Simulation summary

| formula | space group | system | functional | remark | result |
|---|---|---|---|---|---|
| gaseous Ni(PF3) | - | name: (trifluorophosphine)nickel | B2GP-PLYP-D3(BJ)//ωB97X-D3(BJ) | not checked against measurements; the double hybrid and the other functionals disagree | ionization energy without geometry relaxation 8.99 eV; adiabatic IE 8.35 eV |
| reaction Ti(N(CH3)2)2(Cp)* → Ti(N(CH3)2)2* + (Cp)* on Al-terminated γ-TiAl(110) | - | - | harmonic transition-state theory on optB88-vdW//rev-vdW-DF2 | the same calculation in rev-vdW-DF2 missed its lab check on barriers; the saddle has no imaginary mode on a rigid slab; DFT didn't follow the whole path | log10 of the forward rate constant in s⁻¹ at 200 °C 0.4; log10 of the forward rate constant in s⁻¹ at 300 °C 2.9; log10 of the forward rate constant in s⁻¹ at 400 °C 4.7; log₁₀(k_−1/s⁻¹), reverse step, per site with θ = 1 for each reacting adsorbate, T = 300 °C 5.3 |
| shorted metal-ferroelectric-metal structure of Pca2_1 Hf<sub>0.5</sub>Zr<sub>0.5</sub>O<sub>2</sub>(111) with W-terminated WN(0001) as top and bottom electrodes | - | t<sub>FE</sub> = 6 cation layers, ordered alloy, WN (NiAs type) strained to match the FE, single domain, abrupt electrode/FE interfaces, P = 0 for cubic fluorite | PBEsol on r2SCAN+rVV10 geometries | the same calculation in HSE06 missed its lab check | n-type SBH (polarization away from the interface) 1.14 eV; electron Schottky barrier height with polarization pointing toward the interface 1.71 eV; Φ<sub>p</sub> (P pointing away from the interface) 2.86 eV; E<sub>F</sub> − E<sub>V</sub> at the interface that the polarisation points towards 2.29 eV |
| Ti-substituted SrTiO<sub>3</sub> perovskite (1 Ti replacing Sr, 1 Sr vacancy, 4-f.u. cell) | - | lowest-energy configuration found, zero stress, space group P1, pseudocubic axes with a ≤ b ≤ c | LDA | not checked against measurements; omits the quantum motion that keeps real SrTiO3 non-polar; includes local shifts around the defects | average polar displacement of Ti along a 0.110 Å; avg. Ti polar shift ∥ b 0.098 Å; average polar displacement of Ti along c 0.458 Å; ionic polarization P<sub>ion</sub> (nominal charges) 72.6 μC/cm² |
| 2×1 reconstruction of the clean Si(001) surface | - | reaction PH3(g) → PH2* + H* (dissociative adsorption) at the two atoms of one dimer (bare Si and bare Si), periodic surface cell, 2.36 nm² | rev-vdW-DF2//r2SCAN+rVV10 | r2SCAN+rVV10 missed its lab check on barriers | activation energy with respect to the adsorbed reactant 0.69 eV; E<sub>TS</sub> − E(separated reactants) -0.45 eV; reverse barrier height E<sub>b</sub>,rev 1.70 eV |
| RuCl4* + AlH2* → AlH2Cl* + RuCl3* on Ru(0001) | - | - | optB88-vdW//rev-vdW-DF2 | this method puts whole depositions too far uphill | reaction energy E<sub>rxn</sub>, non-interacting separate adsorbates -0.37 eV |
| amorphous Ga-Zn mixed oxide with a molar Ga-to-Zn ratio of 1:1 | - | O atom (bonded to 4 Zn; 3.90 Å from the defect) at interstitial H (charge -1; as H on metal; nearest metals Zn at 1.7 Å, Zn at 1.9 Å, Ga at 2.4 Å, Ga at 3.2 Å and Zn at 3.3 Å) | LAK on r2SCAN geometries | such values missed their lab check; a learned potential made the glass; usually not the lowest form at this charge | electric quadrupole coupling constant C_Q of the O-17 nucleus 1.33 MHz |
| θ-copper dialuminide | I4/mcm, tetragonal | Al-site Y | r2SCAN | not checked against measurements | Ω<sub>rel</sub> 15.3 Å³; formation energy sensitivity to equibiaxial tensile strain in the (001) plane, ∂E<sub>form</sub>/∂ε 0 meV/%; dE_f/dε (uniaxial stress ∥ [100], tensile ε > 0) 0 meV/% |
| one Cu atom replacing one Si atom 4.1 Å under the Si-terminated (10-12) face of NbSi<sub>2</sub> | - | - | BEEF-vdW on rescaled rev-vdW-DF2 geometries | the same calculation in rev-vdW-DF2 missed its lab check on pure metals | formation energy of substitutional Cu on the Si site (referenced to the elemental solids) 1.55 eV |
| amorphous In-Ga oxide (In:Ga = 1:1) | - | O atom (bonded to 3 Ga; 3.92 Å from the defect) at interstitial H (charge -1; as H on metal; nearest metals Ga at 1.6 Å, Ga at 2.0 Å, Ga at 2.8 Å, In at 3.2 Å and In at 3.2 Å) | LAK on r2SCAN geometries | such values missed their lab check; a learned potential made the glass; usually not the lowest form at this charge | electric quadrupole coupling constant C_Q of the O-17 nucleus 5.07 MHz |
| zinc-blende gallium arsenide | F-43m, cubic | Ga-site K | r2SCAN | - | unpaired electron number in the q = 0 state 0.0; unpaired electron number in the q = -1 state 1; unpaired electron number in the q = -2 state 0.0; on-site magnetic moment of K in the -1 charge state, integrated over the PAW sphere 0.03 μ_B |
| amorphous Si<sub>3</sub>N<sub>4</sub> bearing 4.3 NH<sub>2</sub> and 4.3 NH nm⁻² compared with amorphous SiO<sub>2</sub> bearing 4.1 OH nm⁻² | - | initial uptake of dicarbonyl(cyclopentadienyl)(ethyl)ruthenium with no inhibitor, precursor partial pressure 10 Pa | transition-state theory on optB88-vdW//r2SCAN+rVV10 (no better than guessing on published processes) | r2SCAN+rVV10 missed its lab check on sticking probabilities; first steps on ideal surfaces, not a film's selectivity; one patch of a glass that a learned potential made; the limits are for a further step that takes 1 s or no time; the slab has a lower form; this approach missed its lab check on selectivity; uptake on SiO2 is rough | lower bound on log10 of the Si<sub>3</sub>N<sub>4</sub>:SiO<sub>2</sub> uptake-rate ratio at 250 °C -7.9; lower bound on log10 of the Si<sub>3</sub>N<sub>4</sub>:SiO<sub>2</sub> uptake-rate ratio at 350 °C -6.7; upper limit of log10 of the uptake rate on Si<sub>3</sub>N<sub>4</sub> over that on SiO<sub>2</sub> at 250 °C -6.1; upper limit of log10 of the uptake rate on Si<sub>3</sub>N<sub>4</sub> over that on SiO<sub>2</sub> at 350 °C -5.4 |